Simulation summary

Crystal; Symmetry; System; Functional; Remark; Result; lab value
BaCu₂P₄; No. 70; (010) facet, t_film = 5.0 Å; HSE12s; -; calculated band-gap energy 0.4 eV; -
fluorite-type PtSn₂; No. 225; -; PBEsol; -; "density of states within about 0.2 eV of the Fermi energy 0.348 states/eV per atom; Fermi velocity averaged over the Fermi surface 8.784 10⁵ m/s"; -
tetragonal PtS; -; Ag replacing Pt (Ag(Pt)), 1-in-16 replacement; ωB97X; doubtful; "calculated widest DOS gap near the Fermi level EF 4.566 eV; calculated HOMO-LUMO energy gap ΔEHL 4.566 eV; total spin magnetic moment of the cell 0.999 μ_B"; undoped PtS (P42/mmc): band gap = 0.64 eV (thermal gap)
V₂NAs; No. 194; Sn replacing vanadium (Sn(V)), 1-in-16 replacement; LDA (VWN); -; density of states within about 0.4 eV of the Fermi energy 0.801 states/eV per atom; -
Hf3InN2; P63/mmc; Si substituting for In, 1 in 6; r2SCAN; -; density of states within about 0.4 eV of the Fermi energy 0.352 states/eV per atom; -
Au₃Ag₂Zn₂; No. 12; (001) facet, t_film = 6.3 Å; HISS; doubtful; density of states within about 0.2 eV of the Fermi energy 0.339 states/eV per atom; -
IrCuAl₂; No. 67; neutral Al antisite on the Ir site (Al(Ir)), 32-atom host supercell, chemical potentials taken from the elemental phases; PBEsol; -; ΔEf 4.2 eV; -
In₂Al₄As₃Sb₃; No. 156; -; r2SCAN; -; calculated HOMO-LUMO energy gap ΔEHL 0.160 eV; -